First-principles data

Within DFT-HSE06, orthorhombic Sc2Te3 in Fddd is found to have a theoretical VBM–CBM gap of 0.69 eV.

Within DFT-r2SCAN, orthorhombic Cr5C4N in Amm2 is found to have a volume of 8.1 Å3/atom.

Within r²SCAN+rVV10, tetragonal Zn2GeTe4 in I-4 is found to have a volume of 29.6 Å3/atom.

The (11-22) face of trigonal VFe2Al3 in P-3m1 was studied in DFT-r2SCAN, where its E_vac − E_F equals 4.32 eV.

Within r²SCAN+rVV10, rhombohedral ZnIn in R-3m is found to have an ω_p,a of 10.72 eV, an ω_p (E ∥ b) of 10.72 eV, a c-axis plasma energy ħω_p of 8.30 eV and a free-carrier plasma frequency along the direction where it is highest of 10.72 eV.

Within r²SCAN's bands fitted to HSE06's (with spin-orbit coupling), HgIn2Te4 in R3 (temperature: 600, bands: hse06, carriers: holes, doping: 19) is found to have an input bandgap (HSE06+SOC) of 1.31 eV.

tetragonal Ag6GeO4(SeO4) in I41/amd was studied in r²SCAN+rVV10, where its volume equals 14.1 Å3/atom.

Within DFT-r2SCAN, orthorhombic Ni3SeS2 in Imm2 is found to have a net spin moment of 0.13 μ_B/atom.

trirutile Ta2VO6 (u: 4.0, double counting: following, bands: r2scan, kelvin: 600, wavelength: 633) was studied in r²SCAN+DMFT at 600 K with U = 4 eV and no U on the anions, where its E_g from paramagnetic DMFT optics equals 1.7 eV, its reflectivity at 633 nm (DMFT) equals 21 %, its absorption coefficient at a wavelength of 633 nm from dynamical mean-field theory equals 3.8 per μm, its threshold energy hν for an absorption coefficient of 5 per μm (insulator, DMFT) equals 2.0 eV and its solar-weighted absorptance of the 200-nm-thick insulator film from dynamical mean-field theory equals 36 %.

orthorhombic MgInAlS4 in Imma was studied in r²SCAN+rVV10, where its G-modulus equals 33 GPa and its Young's modulus of elasticity equals 87 GPa.

Within DFT-r2SCAN, tetragonal La3AgIn2Te8 in I-42d is found to have a G-modulus of 13 GPa and a Young's modulus of elasticity of 35 GPa.

Within DFT-r2SCAN, triclinic BaTi6O13 in P-1 is found to have a lattice thermal conductivity along the most conductive direction at 300 K (BTE, r2SCAN) of 2.55 W m⁻¹ K⁻¹.

Within DFT-HSE06, rhombohedral Ir7PtBi6Sb3S7 in R3 is found to have a theoretical VBM–CBM gap of 0.66 eV.

trigonal Hf7GaO in P3m1 was studied in Meep, on r²SCAN, where its wire grid polarizer contrast ratio at 248 nm equals 25.0 dB and its transmittance of the wire-grid polariser at a wavelength of 248 nm equals 45 %.

Within AMSET without the carriers' screening of phonons (r²SCAN's bands fitted to HSE06's, with spin-orbit coupling), monoclinic AuSbTe in C2/c (temperature: 600, bands: hse06, carriers: electrons, doping: 19) is found to have a relative contribution of polar optical phonons to electron scattering in the pure crystal at 600 K of 70 %, a Fröhlich scattering rate for electrons in the pristine material at 600 K of 8.7 per ps, an electrical conductivity σ calculated with AMSET for 10¹⁹ cm⁻³ electron doping at 600 K of 670 S/cm and an n-type Seebeck coefficient S (10¹⁹ cm⁻³, 600 K, AMSET) of -352 uV/K.

ilmenite-type NaNbO3 was studied in r²SCANh, of the electrons alone, at long wavelengths, where its birefringence δ equals 0.358 and its refractive index n equals 1.899.